Simulation summary

Calculations on NbZn2Ga (P4/mmm, No. 123) (-0.75% uniaxial deformation along [100]) with BEEF-vdW yield a near-Fermi-level density of states (DOS, window half-width ≈ 0.2 eV) of 0.226 states/eV per atom, an avg. Fermi velocity v_F of 7.068 10⁵ m/s, an E_strained − E_unstrained of 0.587 meV/atom and a uniaxial stress (tension positive) of -1.326 GPa.
Calculations on Ni2CuIn (P4/mmm, No. 123) with r2SCAN-L yield a near-Fermi-level density of states (DOS, window half-width ≈ 0.2 eV) of 0.357 states/eV per atom and an avg. Fermi velocity v_F of 4.315 10⁵ m/s.
Calculations on Zr4Si2CN (P-3m1, No. 164) with MS0 yield a near-Fermi-level density of states (DOS, window half-width ≈ 0.2 eV) of 0.344 states/eV per atom.
With r2SCAN+D3(BJ)-ATM, we obtain for TiRh2Zn (Fm-3m, No. 225) a near-Fermi-level density of states (DOS, window half-width ≈ 0.2 eV) of 0.138 states/eV per atom, an isotropically averaged Drude plasma energy of 2.418 eV and a direction-averaged ρλ of 46.28 10⁻¹⁶ Ω m².